GaNiSi (P4/nmm); r2SCAN; DOS(EF) 0.30 per eV per atom
CuSc2B6 (Pbam); r2SCAN; DOS(EF) 0.29 per eV per atom
Zn2CuPt3 (P4/mmm); r2SCAN; DOS(EF) 0.28 per eV per atom
Fe2ScGeC (Cmcm); r2SCAN; DOS(EF) 0.32 per eV per atom